{"formula": "amorphous Ga-Zn oxide (Ga:Zn = 1:5)", "case": "Zn atom (neighbours O at 1.89, 1.96, 2.06 and 2.15 Å; nearest metal Zn at 2.69 Å; 4.09 Å from the defect) at interstitial H (charge 0; as H on metal; nearest metals Zn at 1.6 Å, Zn at 1.7 Å, Zn at 2.6 Å, Zn at 2.7 Å and Ga at 3.3 Å)", "xc": "HSE06 on r²SCAN geometries", "remark": "a learned potential made the glass; the structure isn't a minimum in HSE06; this form is never the stable one in HSE06", "net s spin on the atom (in its PAW sphere) [electrons]": -0.002, "net p spin on the atom (in its PAW sphere) [electrons]": -0.001, "net d spin on the atom (in its PAW sphere) [electrons]": 0.008}